Q: What does HSE give for the v_Ga^{0} defect (site 3 of 4) in AgGa10La2 in No. 12 (26-atom supercell)?
A: The electronic density of states near the Fermi level (within about 0.4 eV) is 0.278 states/eV per atom.

Task: estimate the GGA-PBEsol result for a neutral As vacancy (next to 4 Ga) in Ga5Al3N6As2 in P3m1 (48-atom cell).
Answer: electronic density of states near the Fermi level (within about 0.4 eV) 0.088 states/eV per atom

Task: estimate the r²SCAN result for YRhAl5 in P4/mmm.
Answer: electronic density of states near the Fermi level (within about 0.4 eV) 0.259 states/eV per atom

Task: estimate the r²SCAN result for a neutral Ir vacancy (13-fold site) in CrIr2 in P-62m (27-atom cell).
Answer: electronic density of states near the Fermi level (within about 0.4 eV) 0.951 states/eV per atom

Task: estimate the r2SCAN+SOC result for the v_Pd^{0} defect (site 5 of 5) in AlHfPd14 in No. 123 (32-atom supercell).
Answer: electronic density of states near the Fermi level (within about 0.4 eV) 0.866 states/eV per atom

Q: What does r²SCAN give for Ta6VC7 in R-3m?
A: The electronic density of states near the Fermi level (within about 0.4 eV) is 0.343 states/eV per atom.

Q: What does vdW-DF3-opt1 give for a neutral Rh vacancy (site 2 of 3) in La2Rh4ZnGa3 in P-4m2 (30-atom cell)?
A: The electronic density of states near the Fermi level (within about 0.4 eV) is 0.563 states/eV per atom.

Task: estimate the r²SCAN result for CuNiRu2 in No. 10.
Answer: electronic density of states near the Fermi level (within about 0.4 eV) 1.215 states/eV per atom

Task: estimate the MS-PBEl result for CoHfSn in No. 190.
Answer: electronic density of states near the Fermi level (within about 0.4 eV) 0.419 states/eV per atom

Task: estimate the GGA-PBEsol result for a neutral Ge vacancy (next to 2 Ni, 4 Pt and 2 Ru) in RuPt4NiGe4 in Amm2 (30-atom cell).
Answer: electronic density of states near the Fermi level (within about 0.4 eV) 0.476 states/eV per atom

Q: What does r²SCAN give for a neutral Zr-on-Hf antisite in HfZrAuAg in P4mm (32-atom cell)?
A: The electronic density of states near the Fermi level (within about 0.4 eV) is 0.491 states/eV per atom.

Task: estimate the optB88-vdW result for Co6FePd2 in No. 12.
Answer: electronic density of states near the Fermi level (within about 0.4 eV) 1.000 states/eV per atom, spin polarization ratio near the Fermi energy -64.11 % and maximum local spin moment 2.821 μB

Task: estimate the HSE result for CoIrMnPb in No. 44.
Answer: electronic density of states near the Fermi level (within about 0.4 eV) 0.357 states/eV per atom, spin polarization ratio near the Fermi energy -2.30 % and maximum local spin moment 4.194 μB

Task: estimate the DFT-LDA result for IrPt20Rh15 in No. 8.
Answer: electronic density of states near the Fermi level (within about 0.4 eV) 1.585 states/eV per atom

Task: estimate the SCAN+rVV10 result for the v_Al^{0} defect (9-fold site) in Al5Rh in No. 140 (48-atom supercell).
Answer: electronic density of states near the Fermi level (within about 0.4 eV) 0.319 states/eV per atom

Task: estimate the optPBE-vdW result for a neutral B interstitial in Fe2Pt3Ni3 in Pmmm (32-atom cell).
Answer: electronic density of states near the Fermi level (within about 0.4 eV) 0.977 states/eV per atom, spin polarization ratio near the Fermi energy -50.75 %, net μ_spin per cell 35.5 μB and maximum local spin moment 3.034 μB

Task: estimate the HISS result for AuIn4Ni in No. 123.
Answer: electronic density of states near the Fermi level (within about 0.4 eV) 0.305 states/eV per atom

Q: What does WC give for InPt7 in No. 225?
A: The electronic density of states near the Fermi level (within about 0.4 eV) is 1.035 states/eV per atom.

Task: estimate the GGA-PBEsol result for a neutral Pd vacancy (14-fold site) in Sc4Pd3In in R-3m (32-atom cell).
Answer: electronic density of states near the Fermi level (within about 0.4 eV) 0.767 states/eV per atom

Q: What does HSE give for Rh3Al2Pt22 in P1 (close pair)?
A: The electronic density of states near the Fermi level (within about 0.4 eV) is 0.929 states/eV per atom.

Q: What does HSE give for the Sn_Pd^{0} defect (site 1 of 3) in Pd5Sn in No. 65 (36-atom supercell)?
A: The electronic density of states near the Fermi level (within about 0.4 eV) is 0.367 states/eV per atom.

Q: What does GGA-PBEsol give for the Bi_Sn defect (site 2 of 4) in Au6CuInSn8 in No. 164 (1 in every 24 substituted) (remark: doubtful)?
A: The electronic density of states near the Fermi level (within about 0.4 eV) is 0.364 states/eV per atom.

Q: What does r2SCAN+SOC give for the Pd_Nb defect in NbS in No. 156 (1 in every 18 substituted)?
A: The electronic density of states near the Fermi level (within about 0.4 eV) is 0.528 states/eV per atom.

Task: estimate the DFT-LDA result for the Si_C defect (site 1 of 2) in C3P2Ti5 in No. 166 (1 in every 12 substituted).
Answer: electronic density of states near the Fermi level (within about 0.4 eV) 0.428 states/eV per atom